Calculated properties

Q: What does PBEsol ΔSCF on r2SCAN+rVV10 geometries give for a surface O atom (bonded to 2 Hf, and to Si of the adsorbate; 2.3 Å below the adsorbate-free surface's top heavy atom) beside reacted SiCl4 (split into Cl3Si (on O) and Cl (on Hf)) on amorphous HfO2 bearing 6.7 fluorine atoms per square nanometer (θ = 0.84 nm⁻²) (remark: its lab check passed, but had no case like this; one small patch, and a learned potential made the glass; the surface is metastable, as it has a lower form; other products may be lower)?
A: The EB(O 1s) (adsorbate-free surface E_vac = 0, calibrated to one experimental line) is 537.62 eV and the ΔBE(O 1s) vs. the substrate peak is 1.84 eV.